crystal	case	functional	remark	total energy difference with respect to the polar Pca2_1 polymorph [meV per formula unit]
orthorhombic antipolar ZrO2 (space group No. 61, Pbca) containing germanium on 6.25% and titanium on 6.25% of its cation sites	stress-free, Zr28Ge2Ti2O64 SQS supercell, one configuration	DFT (LDA)	not checked against measurements; the polar phase is strongly distorted	15.0
monoclinic (P21/c) HfO2 with Ca on 3.12% of the cation sites and Mo on 3.12% of the cation sites	stress-free, one quasi-random Hf30CaMoO64 cell	DFT (r2SCAN)	not checked against measurements	-54.2
orthorhombic antipolar HfO2 (space group No. 61, Pbca) containing magnesium on 3.12% and niobium on 6.25% of its cation sites	stress-free, Hf29Nb2MgO64 SQS supercell, one configuration	r2SCAN+rVV10	not checked against measurements	-18.6
Gd-doped monoclinic Hf0.25Zr0.75O2 (P21/c) with Gd on 12.5% of cation sites and charge-compensating vacancies on 3.12% of O sites	stress-free, Zr21Hf7Gd4O62 SQS supercell, one configuration	r2SCAN+rVV10	not checked against measurements; the polar phase is strongly distorted; a more distorted form of the stress-free polar phase is lower	-32.1
orthorhombic antipolar Hf0.5Zr0.5O2 (space group No. 61, Pbca) containing aluminum on 12.5% and tungsten on 6.25% of its cation sites	stress-free, Hf13Zr13Al4W2O64 SQS supercell, one configuration	r2SCAN+rVV10	not checked against measurements	27.3
magnesium and niobium co-doped o-HfO2 (Pbcn), dopant contents 6.25% Mg and 12.5% Nb of cation sites	stress-free, Hf26Nb4Mg2O64 SQS supercell, one configuration	DFT (PBEsol)	not checked against measurements	45.2
cation-anion co-doped ZrO2 (Al on 3.12% of metal sites, Cl on 1.56% of anion sites) in the antipolar orthorhombic Pbca phase	stress-free, Zr31AlO63Cl SQS supercell, one configuration	DFT (PBEsol)	not checked against measurements	0.1
antipolar o-Hf0.5Zr0.5O2 (Pbca) with 18.8% Eu cation substitution compensated by 4.69% vacancies on the O sublattice	stress-free, Hf13Zr13Eu6O61 SQS supercell, one configuration	HSE06 on r2SCAN+rVV10 geometries	not checked against measurements; the polar phase is strongly distorted; a more distorted form of the stress-free polar phase is lower; the antipolar phase is strongly distorted; a more distorted form of the stress-free antipolar phase is lower	-15.4
strontium and tantalum co-doped o-Hf0.5Zr0.5O2 (Pbcn), dopant contents 3.12% Sr and 6.25% Ta of cation sites	stress-free, Zr15Hf14Ta2SrO64 SQS supercell, one configuration	DFT (r2SCAN)	not checked against measurements	38.9
P21/c-phase Hf0.5Zr0.5O2 with 3.12% of cation sites Al, 3.12% of cation sites Gd and 1.56% of O sites vacant to compensate charge	stress-free, Hf15Zr15AlGdO63 SQS supercell, one configuration	DFT (PBEsol)	not checked against measurements	-52.0
ZrO2:La,Mo (12.5 and 6.25 cat%, respectively) in the monoclinic P21/c phase	stress-free, Zr26La4Mo2O64 SQS supercell, one configuration	DFT (PBEsol)	not checked against measurements; the monoclinic phase is strongly distorted	-27.2
yttrium-doped monoclinic HfO2 (P21/c) with a dopant cation fraction of 12.5%, compensating oxygen vacancies at a site fraction of 3.12% and the dopants filling neighboring cation planes one by one along the polar phase's c direction	Hf28Y4O62 periodic cell, no epitaxial constraint, relaxed lattice	r2SCAN+rVV10	not checked against measurements; a more distorted form of the stress-free polar phase is lower	-22.6
scandium and phosphorus co-doped o-HfO2 (Pbcn), dopant contents 9.38% Sc and 9.38% P of cation sites	stress-free, Hf26Sc3P3O64 SQS supercell, one configuration	DFT (PBEsol)	not checked against measurements	43.9
antipolar orthorhombic (Pbca) HfO2 with Se on 3.12% of the anion sites	Hf32O62Se2 periodic cell, no epitaxial constraint, relaxed lattice	r2SCAN+rVV10	not checked against measurements	-23.3